Compound & System & Method & Remark & Result \\
\hline
β-Si3N4(0001) with 6.0 NH2 and 6.0 NH per nm² & surface N atom (bonded to 2 Si, and to Hf of the adsorbate; 1.4 Å below the adsorbate-free surface's top heavy atom) beside the adsorbed product of the step N-H* + HfCl4 → N-HfCl3* + HCl, coverage 0.67 per nm² & r2SCAN+rVV10 & the product may have lower forms & distance from N to its nearest bonded Si neighbour 1.70 angstrom; longest N–Si bond length 1.71 angstrom; distance from surface N to the bonded Hf atom of the adsorbate 2.10 angstrom \\
clean TiN(100) surface & N atom (bonded to 3 Si, and to Ti of the surface) of intact adsorbed trisilylamine, surface coverage 0.86 nm⁻² & r2SCAN+rVV10 & at best metastable, as a reacted form is lower & distance from N to its nearest bonded Si neighbour 1.77 angstrom; longest N–Si bond length 1.83 angstrom; nitrogen–titanium bond distance to the surface 2.41 angstrom; height above the topmost non-hydrogen atom of the adsorbate-free surface 2.2 angstrom \\